HSE06 run on Rb3SbS3 [P213] finished: high-frequency relative permittivity = 3.48, refractive index = 1.87, birefringence magnitude = 0.000, R (below Eg) = 0.091, electronic polarizability = 25.2 Å³ per formula unit